Simulation summary

θ-Al2O3 [C2/m], F on O's site, charge 0, spin 1/2, on the O site with 3 Al at a mean 1.79 Å, about Cs symmetry, nucleus: Al with 1 F at 1.81 Å and 5 O at 1.82 to 2.00 Å, 3.51 Å from the atom with the most spin | DD-PBE0 on HSE06 geometries (remark: this charge is never the stable one) | aluminum-27 nuclear quadrupole coupling eQV_zz/h: 4.35 MHz | Voronoi spin population of the atom: 0.008 electrons
AlN, carbon–hydrogen complex (C_N–H_i), charge -1, spin 1/2, about Cs symmetry, nucleus: Al with 3 N at 1.90 to 1.92 Å and 1 C at 1.92 Å, 3.64 Å from the atom with the most spin | PBEsol on HSE06 geometries (remark: this charge is never the stable one) | aluminum-27 nuclear quadrupole coupling eQV_zz/h: -5.06 MHz | Voronoi spin population of the atom: 0.062 electrons